With a calculation of effective masses (r²SCAN on HSE06's structure, without spin-orbit coupling), we obtain for GaSbO₄ (P-42₁m, #113) an average hole effective mass of 1.55 mₑ, an electron density-of-states effective mass of 0.26 mₑ, a lightest principal electron mass of 0.23 mₑ, a maximum directional electron effective mass of 0.28 mₑ, an interband spacing to the next-higher band at the electron band edge of 4.22 eV and a m*_DOS,h of 1.50 mₑ. With HSE06 with spin-orbit coupling, we obtain for In₃AsSe₂S (R3m, #160) a HSE06 direct–fundamental gap difference including SOC of 0.01 eV and an E_g(HSE06) − E_g(HSE06+SOC) of 0.13 eV. Calculations on CuCd (Pm-3m, #221) with r²SCAN yield a magnetic moment per atom of 0.0 μB/atom. Calculations on Pa₂Re₃Al₉ (Cmcm, #63) with r²SCAN yield a mean atomic volume of 17 A^3/atom. Calculations on Li₃BiH (Immm, #71) with optB86b-vdW yield a magnetic moment per atom of 0.0 μB/atom. With r²SCAN+rVV10, we obtain for Cs6O2Te (P31m) a mean atomic volume of 41 A^3/atom. With r²SCAN, we obtain for ordered Hf₀.₅Zr₀.₅ (P4/mmm, #123) a formation energy from the elements of 0.1 eV atom⁻¹. With HSE06, of the electrons alone, at long wavelengths, we obtain for BaCN₂ (R-3m, #166) a Δn of 0.386 and an index of refraction (n) of 1.734.